Computed values

When potassium replacing aluminum in wurtzite AlN (P6_3mc) (charge state -2, free-carrier scattering neglected, defect concentration 1 × 10²⁰ cm⁻³, directionally averaged) is calculated with PBEsol (partly with r²SCAN force constants) + T-matrix and Boltzmann transport (remark: the same calculation in r2SCAN missed its lab check on dopants that give free carriers), the lattice thermal conductivity at 300 K with defect scattering from the mass difference only is 275 W/m-K. We ran rev-vdW-DF2 on the band of the Si-O stretch of OH bonded to Mo and Si (mixed with the motion of the slab's own bonds; one mode per cell) at the reacting site before the step O-H* + O-MoCl4* → (O)2MoCl3* + HCl (earlier: MoCl5 binds at O-H and loses Cl as HCl) on amorphous SiO2 with 4.1 OH/nm² (in-plane cell area of 1.5 nm²) (remark: one small patch, and a learned potential made the glass) and found that its mean length of the bonds involved in the stretch is 1.678 angstrom. When a surface Ru atom (bonded to 6 Al and 4 Ru, and to 2 C and Co of the adsorbate; 0.2 Å above the adsorbate-free surface's top heavy atom) beside intact adsorbed Co(CO)3(NO) on RuAl(110) (clean surface) (coverage 1.00 × 10¹⁴ cm⁻²) is calculated with r²SCAN+rVV10 (remark: at best metastable, as a reacted form is lower), the ruthenium–cobalt bond distance to the adsorbate is 2.57 angstrom. We ran HSE06 (relaxed in HSE06) on interstitial H in amorphous In-Ga-Zn-O with an In:Ga:Zn atomic ratio of 1:3:6 (sample-averaged, E_F = CBM, ½H2 reference) (remark: a learned potential made the glass; not checked against measurements) and found that its lowest defect formation energy over all sites, charge state +1 is -0.73 eV and its defect formation energy at the lowest-energy site (q = -1, only the hydride counted for q = -1) is 0.22 eV. We ran rev-vdW-DF2 on the reaction CH3C(CH)NCH* → CH2C(CH)NCH* + H* on Si-terminated CoSi2(111) (remark: not checked against measurements) and found that its ΔE of reaction with adsorbates at infinite separation is 0.45 eV. When a B atom (in BCl2; bonded to 2 Cl, and to N of the surface) of the adsorbed product of the step N-H* + BCl3 → N-BCl2* + HCl on β-Si3N4(0001) with 6.0 NH2 and 6.0 NH per nm² (coverage 0.67 per nm²) is calculated with r²SCAN on r²SCAN+rVV10 geometries (remark: the product may have lower forms), the Bader charge on B in the ground state is 2.11 e. When a pair made of interstitial hydrogen and chlorine replacing sulfur in 2H-WS2 (2H structure, lattice parameters fixed at measured values, net charge 0) is calculated with DFT-r2SCAN (remark: such values missed their lab check, which had only other elements), the W 4f ΔBE (initial state, defective minus perfect crystal, 2-atom average at 3.9 Å from the defect center) is -0.03 eV, the S 2p ΔBE (initial state, defective minus perfect crystal, 2-atom average at 4.5 Å from the defect center) is -0.15 eV, the ΔE_B(S 2p) w.r.t. perfect bulk (initial-state approx., 1 atom, 4.6 Å from defect center) is 0.10 eV and the W 4f ΔBE (initial state, defective minus perfect crystal, 2-atom average at 4.9 Å from the defect center) is -0.10 eV. When the reaction SiMe3(NMe2) → SiMe3* + NMe2* (SiMe3(NMe2) = (dimethylamino)trimethylsilane) on bare WC(0001), ending in W (A = 0.88 nm² per cell) is calculated with optB88-vdW//r²SCAN+rVV10 (remark: r2SCAN+rVV10 missed its lab check on barriers; a higher saddle may lie on the way; a lower, reacted state exists; an unconfirmed saddle), the activation barrier from the adsorbed state is 0.74 eV. We ran DFT-PBEsol on interstitial zirconium in diamond (C) (ground-state configuration along the migration path) (remark: depends on the cell's size; the same calculation in r2SCAN missed its lab check) and found that its relaxation volume in charge state 0 is 27.0 Å³. We ran DFT-HSE06 on HfO2:In (Pca2₁, 12.5% cation-site substitution, 3.12% of O sites vacant for charge balance) (σ = 0, single SQS configuration, Hf28In4O62) (remark: not checked against measurements) and found that its cell parameter a is 5.248 angstrom, its b-axis length is 5.056 angstrom and its c is 5.089 angstrom. We ran r²SCAN+rVV10 on 2,2,6,6-tetramethyl-3,5-heptanedione (enol) adsorbed on pristine Ru(0001) (A = 1.57 nm² per cell) and found that its change in surface dipole moment per simulation cell upon adsorption (positive when its positive end faces outward) is 0.88 e Å, its work function change upon adsorption is -1.04 eV, its ΔE_ZPE of adsorption is -0.15 eV and its entropy change on adsorption (harmonic approximation, 250 °C, 1 bar) is -236 J/(mol K). When an In atom (bonded to 6 O; 2.81 Å from the defect) at interstitial H (charge -1; as H on metal; nearest metals Ga at 1.6 Å, In at 2.5 Å, In at 2.8 Å, In at 3.1 Å and Ga at 3.2 Å) in InGaZnO4 with an amorphous structure is calculated with DFT-r2SCAN (remark: not checked against measurements; a learned potential made the glass; usually not the lowest form at this charge; without the cell's charged background, about 0.2 eV higher per unit of positive charge; with the core hole its sign may differ), the initial-state In 1s binding energy relative to the average for indium in the defect-free film is -0.64 eV and the In 1s binding energy shift in the initial-state approximation, relative to the same atom without the defect is 0.01 eV. We ran DFT-r2SCAN on w-Al0.67Sc0.33N:Lu with Lu at 2.08% of cation sites (σ = 0, single SQS configuration, Al31Sc16LuN48) (remark: the same calculation in r2SCAN+rVV10 missed its lab check) and found that its ion-clamped dielectric constant perpendicular to c is 5.00 and its ε_zz^∞ (z ∥ c) is 5.23. When an O atom (in C5MoO5; bonded to C, and to 2 W of the surface) of the adsorbed product of the step Mo(CO)6 → Mo(CO)5* + CO* on bare W(110) surface (coverage 0.88 × 10¹⁴ cm⁻²) is calculated with r²SCAN ΔSCF on r²SCAN+rVV10 geometries (remark: not checked against measurements; the product may have lower forms), the O 1s binding energy plus the adsorbate-free surface's work function, minus the 1s binding energy of O bonded to C in gaseous hexacarbonylmolybdenum is -3.47 eV, the initial-state part of the O 1s shift (relative to O bonded to C in gaseous hexacarbonylmolybdenum, after adding the adsorbate-free surface's work function) is -0.45 eV and the final-state (screening) part of the O 1s shift (relative to O bonded to C in gaseous hexacarbonylmolybdenum, after adding the adsorbate-free surface's work function) is -3.02 eV. We ran r²SCAN+rVV10 on Cd adatom on free-standing graphene with a tetravacancy (one C and its three nearest neighbours removed) (at its final position after adsorption) (remark: this method missed its lab check) and found that its distance of the atom from the monolayer mid-plane is 2.95 angstrom. We ran ωB97M-V//ωB97X-D3(BJ) on gaseous MoCp2Me2⁻ (anion of: bis(cyclopentadienyl)dimethylmolybdenum) and found that its ground-state multiplicity is 2.